MnPtSe₂S₂ (space group P2/m), (4+4) SL
functional: PBEsol+DMFT
calculated band-gap energy: 0.22 eV

Cr3Ge (space group P63/mmc)
functional: MGGAC
calculated band-gap energy: 0.00 eV
experiment: Cr3Ge (A15, Pm-3n): band gap = 0 eV (a metal, no gap)

VSe₂H, nanosheet, 180°-twisted bilayer, Se-on-Se stacking
functional: HISS
calculated band-gap energy: 2.13 eV

MgAl2Se4 (space group I-4)
functional: B3LYP
calculated band-gap energy: 4.12 eV

C15 LaOs₂ (space group Fd3̄m)
functional: HISS
calculated band-gap energy: 0.00 eV
experiment: band gap = 0 eV (C15, a metal, no gap)

3R-copper indium oxide
functional: RS-DDH
calculated band-gap energy: 2.05 eV

Pb₂Bi₂S₅, nanosheet, 180°-twisted bilayer, S-on-S stacking
functional: sX-LDA
calculated band-gap energy: 1.09 eV

Zr₂TeSe (space group Pmc2₁)
functional: MS-PBEl
calculated band-gap energy: 0.00 eV

Pb₂Cd₂S₃Se (space group R3m)
functional: HSE06
calculated band-gap energy: 1.36 eV

Cd₂SiGeN₄ (space group I4̄), (3+3) SL
functional: r2SCAN
calculated band-gap energy: 1.68 eV

Rb₂MnBr₄ (space group I4/mmm)
functional: r2SCAN
remark: not the ground state
calculated band-gap energy: 2.17 eV

In₈BiSb (space group P3̄m1), (1+1) SL
functional: HSE06
calculated band-gap energy: 0.00 eV

Pb₂CdHgS₃Se (space group R3m), (1+1) SL
functional: HSE06
calculated band-gap energy: 0.92 eV

L21 TiFe₂Al
functional: TASK
remark: doubtful
calculated band-gap energy: 0.00 eV

AgGa2S3Br (space group Cm)
functional: r2SCANh
calculated band-gap energy: 2.44 eV

Ti₄Ga₂GeC (space group P3̄m1), (1+1) SL
functional: LDA
calculated band-gap energy: 0.00 eV